Computed values

orthorhombic gadolinium manganite(100) surface, 11.1-Å-thick slab
functional: DFT-PBEsol
remark: not the ground state
total magnetic moment per atom: 2.20 Bohr magnetons per atom